DFT results

Calculations on osmium on the titanium sublattice at the γus configuration for (101̄0) slip by 1/3[1̄21̄0] in titanium [P6₃/mmc] with RPBE on r²SCAN geometries (remark: not checked against measurements; a lower structure may be missing) yield a segregation energy (on the site nearest the fault plane, negative if bound) of -0.332 eV and a segregation energy (on the lowest site near the fault, negative if bound) of -0.586 eV.